Simulation summary

Task: estimate the r2SCAN meta-GGA result for WPtRh [I4mm].
Answer: bulk resistivity × MFP, c direction 18.03 10⁻¹⁶ Ω m²

Task: estimate the r2SCAN meta-GGA result for LaYSeP [R3m] (remark: doubtful).
Answer: bulk resistivity × MFP, c direction 23.37 10⁻¹⁶ Ω m²

Task: estimate the r2SCAN meta-GGA result for CaYTiPt2 [I-4m2].
Answer: bulk resistivity × MFP, c direction 16.73 10⁻¹⁶ Ω m²

Task: estimate the r2SCAN meta-GGA result for Sr2Cu [I4/mcm] (on the lattice of Sr2Au).
Answer: bulk resistivity × MFP, c direction 18.02 10⁻¹⁶ Ω m²

Q: What does r2SCAN meta-GGA give for BaCaAlAu2 [I-4m2]?
A: The bulk resistivity × MFP, c direction is 31.17 10⁻¹⁶ Ω m².

Task: estimate the r2SCAN meta-GGA result for NbTiB4 [P6/mmm].
Answer: bulk resistivity × MFP, c direction 8.900 10⁻¹⁶ Ω m²

Q: What does DFT (PBEsol) give for Ti3TaIn2 [P4/mmm] (remark: doubtful)?
A: The bulk resistivity × MFP, c direction is 113.4 10⁻¹⁶ Ω m².

Q: What does r2SCAN meta-GGA give for MoCu3Zn2 [P4/mmm]?
A: The bulk resistivity × MFP, c direction is 12.38 10⁻¹⁶ Ω m².

Q: What does DFT (PBEsol) give for Au2AgZn [P4mm]?
A: The bulk resistivity × MFP, c direction is 9.828 10⁻¹⁶ Ω m².

Q: What does r2SCAN meta-GGA give for CaMgPt2Al [I-4m2]?
A: The bulk resistivity × MFP, c direction is 11.48 10⁻¹⁶ Ω m².

Q: What does r2SCAN meta-GGA give for ZrGaAl [P4/nmm]?
A: The bulk resistivity × MFP, c direction is 16.03 10⁻¹⁶ Ω m².

Task: estimate the DFT (PBEsol) result for GaAs [P63/mmc].
Answer: bulk resistivity × MFP, c direction 10.07 10⁻¹⁶ Ω m²

Q: What does DFT (PBEsol) give for Ca2AgIn [P4/mmm]?
A: The bulk resistivity × MFP, c direction is 13.07 10⁻¹⁶ Ω m².

Task: estimate the r2SCAN meta-GGA result for AlZnSn [P63mc].
Answer: bulk resistivity × MFP, c direction 13.38 10⁻¹⁶ Ω m²

Q: What does r2SCAN meta-GGA give for η-Ti3N2?
A: The bulk resistivity × MFP, c direction is 16.14 10⁻¹⁶ Ω m².

Task: estimate the DFT (PBEsol) result for SrZn4 [I4/mmm].
Answer: bulk resistivity × MFP, c direction 12.42 10⁻¹⁶ Ω m²

Task: estimate the r2SCAN meta-GGA result for La2RhZnC [P4/mmm].
Answer: bulk resistivity × MFP, c direction 10.66 10⁻¹⁶ Ω m²

Task: estimate the r2SCAN meta-GGA result for Ga2AlP2As [P-3m1] (with the lattice vectors of In2AlP2As).
Answer: bulk resistivity × MFP, c direction 12.37 10⁻¹⁶ Ω m²

Task: estimate the DFT (PBEsol) result for Sr2CaCu [P4mm].
Answer: bulk resistivity × MFP, c direction 18.30 10⁻¹⁶ Ω m², Poisson's ratio (Voigt–Reuss–Hill average) 0.257, polycrystalline longitudinal elastic wave velocity v_l 3.312 km s⁻¹, transverse acoustic velocity v_T in polycrystalline form 1.894 km s⁻¹ and Debye temperature (elastic) 191.9 K

Q: What does r2SCAN meta-GGA give for LaNiGe2Si [I4mm]?
A: The bulk resistivity × MFP, c direction is 46.77 10⁻¹⁶ Ω m².

Task: estimate the r2SCAN meta-GGA result for Sr5Mg [P-6m2].
Answer: bulk resistivity × MFP, c direction 22.81 10⁻¹⁶ Ω m²

Q: What does r2SCAN meta-GGA give for ScTiO [P4/nmm]?
A: The bulk resistivity × MFP, c direction is 12.74 10⁻¹⁶ Ω m².

Q: What does DFT (PBEsol) give for MgZn4 [I4/m]?
A: The bulk resistivity × MFP, c direction is 7.779 10⁻¹⁶ Ω m².

Q: What does r2SCAN meta-GGA give for AuIn2Ag2Sb [R-3m]?
A: The bulk resistivity × MFP, c direction is 14.01 10⁻¹⁶ Ω m².

Task: estimate the r2SCAN meta-GGA result for Ta3Ti2 [I4/mmm].
Answer: bulk resistivity × MFP, c direction 7.377 10⁻¹⁶ Ω m²

Q: What does r2SCAN meta-GGA give for La2RhCuC [P4/mmm]?
A: The bulk resistivity × MFP, c direction is 16.93 10⁻¹⁶ Ω m².

Task: estimate the r2SCAN meta-GGA result for ScPdAg [P63/mmc].
Answer: bulk resistivity × MFP, c direction 12.45 10⁻¹⁶ Ω m²

Task: estimate the DFT (PBEsol) result for InMg [P4/mmm].
Answer: bulk resistivity × MFP, c direction 8.315 10⁻¹⁶ Ω m²

Task: estimate the DFT (PBEsol) result for AgInS2 [P3m1] (with the lattice vectors of AgInSe2).
Answer: bulk resistivity × MFP, c direction 354.0 10⁻¹⁶ Ω m²

Task: estimate the DFT (PBEsol) result for GaAl2N2Sb [I-4m2].
Answer: bulk resistivity × MFP, c direction 21.81 10⁻¹⁶ Ω m²

Q: What does r2SCAN meta-GGA give for Sc3Rh2 [P-3m1]?
A: The bulk resistivity × MFP, c direction is 9.998 10⁻¹⁶ Ω m².

Task: estimate the DFT (PBEsol) result for PtNi2Al3 [P4/mmm].
Answer: bulk resistivity × MFP, c direction 9.830 10⁻¹⁶ Ω m²